DFT results

At the r2SCAN meta-GGA level, Nb at the (10-11)[1-210] symmetric tilt grain boundary in hcp Ru (substituting on the most compressed Ru site, one solute atom per 0.66 nm²) (remark: this method missed its lab check) shows an E$_{seg}$ relative to a substitutional site in bulk Ru (negative if bound) of 0.19 eV.